DFT results

r2SCAN+rVV10 predicts that In2Sn2Bi in P-3m1 has an electrons per atom (filled shells, Sn 5p) of 2.2, a band centre from the Fermi level (filled shells, Sn 5p) of -3.33 eV, an electrons per atom (filled shells, Bi 6s) of 1.9, a band centre from the Fermi level (filled shells, Bi 6s) of -10.81 eV, an electrons per atom (filled shells, Bi 6p) of 3.0 and a band centre from the Fermi level (filled shells, Bi 6p) of -3.06 eV. r2SCAN gives orthorhombic B6Lu2Ru in Pbam, no. 55 a nearest neighbours (B–B) of 1.72 Å, a nearest neighbours (Ru–B) of 2.31 Å and a nearest neighbours (Lu–B) of 2.54 Å. r2SCAN + spin-orbit coupling gives trigonal Br6GaKZr in P-31c, no. 163 a r2SCAN gap with the coupling of 2.30 eV. r2SCAN predicts that trigonal Mo2Ta3W4 in P-3m1, no. 164 has a states at the Fermi level per eV per atom of its element (Ta 5d) of 0.33, a states at the Fermi level per eV per atom of its element (W 5d) of 0.30 and a states at the Fermi level per eV per atom of its element (Mo 4d) of 0.30. HSE06 gives hexagonal AsNaPb in P63mc, no. 186 a calculated least direct gap of 0.89 eV, a calculated band gap with spin-orbit coupling of 0.07 eV and a calculated least direct gap with spin-orbit coupling of 0.39 eV. r2SCAN+U predicts that orthorhombic Cu2F3 in Imm2, no. 44 has an electrons per atom (filled shells, Cu 3d) of 9.5, a band centre from the Fermi level (filled shells, Cu 3d) of -2.98 eV, an electrons per atom (filled shells, F 2p) of 5.7 and a band centre from the Fermi level (filled shells, F 2p) of -5.99 eV. r2SCAN gives tetragonal Co2FeInN in P4/mmm, no. 123 a magnetic moment of 0.87 μB/atom. r2SCAN gives rhombohedral Pd2RuSc4Sn in R-3m, no. 166 a states at Fermi level with spin-orbit coupling of 0.28 per eV per atom.